Calculated properties

Formula, Symmetry, System, Theory, Remark, Result
inverse perovskite Ti3InN, -, -, DFT-LDA, -, volume 13.9 Å³/atom
BaCO3, R3m, "+4.5% uniaxial strain along [0001], other dimensions held", PBE+D3(BJ), doubtful, hole mass (harmonic mean over directions) 2.575 m_e